| compound | symmetry | case | method | remark | me* [m_e] |
|---|---|---|---|---|---|
| Rb2BaSiSe4 | I-42m | - | SG4 | - | 0.30 |
| triclinic Al2N4SnZn | P1, no. 1 | - | r2SCAN | - | 0.22 |
| trigonal AlO3Si | P-31m, no. 162 | (0001) plane strained biaxially by +1% | r²SCAN-L | doubtful | 1.20 |
| C7H4BrNO | P21 | - | MS1 | doubtful | 5.59 |